Calculated properties

r2SCAN+rVV10 run on MgGeAs₂(101) (I4̄2d) on top of CuInSe₂(101) (I4̄2d), fit 2 finished: interfacial work of separation = 0.92 J/m2, min. cross-interface atomic distance = 2.30 Å, interface dipole Δ = -0.31 eV
r2SCAN+rVV10 run on Nb₄AlC₃(0001) (P6₃/mmc) on top of IrO₂(101) (P4₂/mnm) finished: interfacial work of separation = 5.29 J/m2, smallest cross-interface atomic separation = 1.93 Å, contact potential Vc = -0.77 eV